Calculated properties

When Bi_Sb in Mg2InSbN4 (space group Pmn21) (1 in 4) is calculated with DSH, the theoretical widest gap near the Fermi level is 2.458 eV and the theoretical gap between filled and empty levels is 2.458 eV.